compound  system  theory  remark  result
cubic In₂O₃ (space group Ia-3) in which Se replaces 2.08% of the O atoms (9.5×10²⁰ cm⁻³)  periodic array of neutral dopants, at the undoped r2SCAN lattice, no spin-orbit coupling  HSE06 on r2SCAN geometries  not checked against measurements  computed mean energy of the lowest impurity band in the gap above the valence band edge 0.47 eV; computed lower edge of the lowest in-gap impurity band relative to the VBM 0.35 eV; computed top of the lowest impurity-derived gap band above Ev 0.62 eV; lowest in-gap IB filling 100 %; Se character of the lowest in-gap impurity band 29 %; share on Se's neighbours of the lowest impurity band in the gap 10 %
MgZnO₂ in space group Pmc2₁ doped to 2.6×10²¹ cm⁻³ with Sn on the Zn sublattice (12.5% of sites)  ordered alloy, periodic array of neutral dopants, at the undoped r2SCAN lattice, no spin-orbit coupling  LAK on r2SCAN geometries  not checked against measurements; the host is distorted throughout the cell  computed mean energy of the lowest impurity band in the gap above the valence band edge 0.09 eV; computed lower edge of the lowest in-gap impurity band relative to the VBM -0.02 eV; computed top of the lowest impurity-derived gap band above Ev 0.15 eV; lowest in-gap IB filling 100 %; Sn character of the lowest in-gap impurity band 6 %; share on Sn's neighbours of the lowest impurity band in the gap 20 %
GaN (P63mc) with Sb on 6.25% of the N sites (2.7×10²¹ cm⁻³)  periodic array of neutral dopants, at the undoped r2SCAN lattice, no spin-orbit coupling  r2SCAN meta-GGA  not checked against measurements; the valence band edge is ill-defined  computed mean energy of the lowest impurity band in the gap above the valence band edge 0.07 eV; computed lower edge of the lowest in-gap impurity band relative to the VBM -0.58 eV; computed top of the lowest impurity-derived gap band above Ev 0.53 eV; lowest in-gap IB filling 100 %; Sb character of the lowest in-gap impurity band 34 %; share on Sb's neighbours of the lowest impurity band in the gap 23 %
3C-SiC (F-43m) containing 1.5×10²¹ cm⁻³ of substitutional Ti_C (3.12% of the C sublattice)  periodic array of neutral dopants, at the undoped r2SCAN lattice, site symmetry 3m, no spin-orbit coupling  LAK on r2SCAN geometries  not checked against measurements  computed mean energy of the lowest impurity band in the gap above the valence band edge 1.27 eV; computed lower edge of the lowest in-gap impurity band relative to the VBM 1.09 eV; computed top of the lowest impurity-derived gap band above Ev 1.41 eV; lowest in-gap IB filling 100 %; Ti character of the lowest in-gap impurity band 45 %; share on Ti's neighbours of the lowest impurity band in the gap 22 %
2H-stacked MoSe₂ (P63/mmc) in which ruthenium substitutes for 4.17% of the molybdenum atoms (impurity density 6.7×10²⁰ cm⁻³)  bulk layered crystal, periodic array of neutral dopants, at the undoped r2SCAN+rVV10 lattice, site symmetry mm2, no spin-orbit coupling  r2SCAN on r2SCAN+rVV10 geometries  not checked against measurements; another form is close in energy, and other methods may prefer it  computed mean energy of the lowest impurity band in the gap above the valence band edge 0.44 eV; computed lower edge of the lowest in-gap impurity band relative to the VBM 0.34 eV; computed top of the lowest impurity-derived gap band above Ev 0.49 eV; lowest in-gap IB filling 100 %; Ru character of the lowest in-gap impurity band 19 %; share on Ru's neighbours of the lowest impurity band in the gap 11 %